Simulation summary

r2SCAN predicts that an isolated [110] nanowire with a diameter of 1.14 nm, made of platinum dialuminide (PtAl2) (Fm-3m, no. 225) (25-atom Al16Pt9 repeat unit, axial transport at 300 K) (remark: not checked against measurements) has a ballistic conductance at E − E_F = -0.2 eV of 7.47 G₀, a ballistic conductance at E − E_F = -0.1 eV of 8.85 G₀, a ballistic conductance at E − E_F = +0.1 eV of 5.65 G₀ and a ballistic conductance at E − E_F = +0.2 eV of 7.00 G₀.
r2SCAN predicts that an isolated [001] nanowire with a diameter of 0.78 nm, made of titanium disilicide (TiSi2) (Cmcm, no. 63) (12-atom Ti4Si8 repeat unit, axial transport at 300 K) (remark: not checked against measurements; magnetic here, unlike the bulk, perhaps spuriously) has a conductance in the ballistic limit of 2.86 G₀, a conductance per unit cross-section in the ballistic limit of 0.464 ×10¹⁵ S/m², a ratio of ballistic conductance per cross-sectional area to that of the bulk of 1.24, an electrical conductivity normalized to the bulk value for the same constant relaxation time of 0.818 and a percentage of ballistic conductance carried by majority-spin electrons of 64 %.
RPBE on rescaled PBEsol geometries gives a free-standing 1.34 nm diameter [0001] nanowire of Co (P63/mmc) (54 atoms per repeat, 300 K, current along the wire) (remark: not checked against measurements; a lower magnetic state may have been missed; the k-mesh may miscount a channel) a ballistic conductance at E − E_F = -0.2 eV of 14.8 G₀, a ballistic conductance at E − E_F = -0.1 eV of 15.9 G₀, a ballistic conductance at E − E_F = +0.1 eV of 18.3 G₀ and a ballistic conductance at E − E_F = +0.2 eV of 18.9 G₀.
RPBE on rescaled r²SCAN geometries predicts that an isolated [2-1-10] nanowire with a diameter of 0.76 nm, made of Al3 Pt2 (P-3m1, no. 164) (12-atom Al7Pt5 repeat unit, axial transport at 300 K) (remark: not checked against measurements) has a conductance in the ballistic limit of 3.25 G₀, a conductance per unit cross-section in the ballistic limit of 0.540 ×10¹⁵ S/m², a ratio of ballistic conductance per cross-sectional area to that of the bulk of 1.14 and an electrical conductivity normalized to the bulk value for the same constant relaxation time of 0.594.
PBEsol + non-self-consistent spin-orbit coupling on rescaled r²SCAN geometries gives an isolated [0001] nanowire with a diameter of 1 nm, made of tantalum disilicide (TaSi2) (P6_222, no. 180) (36-atom Ta12Si24 repeat unit, axial transport at 300 K) (remark: not checked against measurements; partly reconstructed from the ideal cut) a conductance in the ballistic limit of 1.91 G₀, a conductance per unit cross-section in the ballistic limit of 0.187 ×10¹⁵ S/m², a ratio of ballistic conductance per cross-sectional area to that of the bulk of 0.556 and an electrical conductivity normalized to the bulk value for the same constant relaxation time of 0.167.
PBEsol gives an isolated [100] nanowire with a diameter of 0.48 nm, made of nickel (Ni) (Fm-3m, no. 225) (6 atoms/cell, 300 K, I ∥ wire axis) (remark: not checked against measurements) a ballistic conductance at E − E_F = -0.2 eV of 3.94 G₀, a ballistic conductance at E − E_F = -0.1 eV of 3.15 G₀, a ballistic conductance at E − E_F = +0.1 eV of 4.23 G₀ and a ballistic conductance at E − E_F = +0.2 eV of 4.26 G₀.
PBEsol on rescaled r²SCAN geometries predicts that an isolated [0001] nanowire with a diameter of 1 nm, made of rhenium (Re) (P6_3/mmc, no. 194) (24 atoms/cell, 300 K, I ∥ wire axis) (remark: not checked against measurements) has a ballistic conductance at E − E_F = -0.2 eV of 12.2 G₀, a ballistic conductance at E − E_F = -0.1 eV of 12.4 G₀, a ballistic conductance at E − E_F = +0.1 eV of 12.6 G₀ and a ballistic conductance at E − E_F = +0.2 eV of 10.1 G₀.
r2SCAN predicts that an isolated [001] nanowire with a diameter of 0.94 nm, made of Al3 Hf1 (I4/mmm, no. 139) (Al3Ti-type (D022), 36 atoms per axial period, composition Al27Hf9, 300 K, transport along the wire) (remark: not checked against measurements; partly reconstructed from the ideal cut; a lower structure may have been missed; very sensitive to the Fermi level) has a ballistic conductance at E − E_F = -0.2 eV of 2.27 G₀, a ballistic conductance at E − E_F = -0.1 eV of 2.22 G₀, a ballistic conductance at E − E_F = +0.1 eV of 0.790 G₀ and a ballistic conductance at E − E_F = +0.2 eV of 1.51 G₀.